First-principles data

| crystal | space group | case | functional | remark | result |
|---|---|---|---|---|---|
| CaMgScIn | F-43m, #216 | scandium-site hafnium, substituted fraction x = 1/8 | r²SCAN+rVV10 | - | density of states within about 0.4 eV of the Fermi energy 0.622 states/eV per atom |
| La2ScPt4Al3 | P-4m2, #115 | neutral scandium on the platinum site (site 1 of 3), 30-atom simulation cell | HSE06 | - | density of states within about 0.4 eV of the Fermi energy 0.562 states/eV per atom |
| bcc Nb | - | platinum on a lattice site, substituted fraction x = 1/32 | AM05 | doubtful: it includes the strain energy of another functional's geometry | substitution energy -1.77 eV |
| In5Al2As7 | P1, #1 | - | HSE06 | - | computed largest energy gap near the Fermi level 0.992 eV; computed E_LUMO − E_HOMO 0.992 eV |
| CsHg2InSe4 | I222, #23 | - | HSE06 | - | computed E_g^dir 2.465 eV |
| ZnTe | F-43m | Sn substituting for Te, 1 in 16 | r2SCAN | - | computed E_LUMO − E_HOMO 0.000 eV |
| Mg3Zn3S4Se2 | Cm, #8 | - | r²SCAN+rVV10 | - | heat of formation -1.27 eV atom⁻¹ |
| PdSe6Br2 | P-1, #2 | bromine-site chlorine, substituted fraction x = 1/6 | HSE06+D3(BJ) | doubtful: it includes the strain energy of another functional's geometry | substitution energy -0.04 eV |
| MgY3O | R-3m, #166 | magnesium-site cadmium, substituted fraction x = 1/7 | HSE06 | - | density of states within about 0.4 eV of the Fermi energy 0.437 states/eV per atom |
| Nb2VW | P4/mmm, #123 | - | AM05 | not the ground state; doubtful | density of states within about 0.4 eV of the Fermi energy 1.239 states/eV per atom |
| CaNi3Si2 | P6/mmm, #191 | silicon-site zinc, substituted fraction x = 1/12 | r2SCAN | - | density of states within about 0.4 eV of the Fermi energy 0.521 states/eV per atom |
| ordered InP0.5As0.5 | P4/mmm, #123 | (110) face, slab thickness = 11.1 Å | r2SCAN | doubtful | density of states within about 0.2 eV of the Fermi energy 0.592 states/eV per atom |
| Rb2NiAs2 | C2/c, #15 | nickel-site cobalt, substituted fraction x = 1/6 | r2SCAN | - | lattice parameter a 6.881 Å; b lattice parameter 14.35 Å; unit cell dimension c 5.886 Å; average nearest-neighbor distance at the 4-coordinate dopant site 2.380 Å; relative change in mean atomic volume 0.089 % |
| BaZnGa | P63/mmc | Cs substituting for Ba, 1 in 8 | r2SCAN | - | lattice parameter a 4.401 Å; unit cell dimension c 10.43 Å; average nearest-neighbor distance at the 12-coordinate dopant site 3.726 Å; relative change in mean atomic volume 1.595 % |
| Ca2GeS4 | Fddd, #70 | (001) face, slab thickness = 11.3 Å | HSE06 | - | computed E_g^dir 3.288 eV |
| Ta3B4 | Immm, #71 | boron-site phosphorus (9-fold site), substituted fraction x = 1/20 | v2-sregTM | - | density of states within about 0.4 eV of the Fermi energy 0.295 states/eV per atom |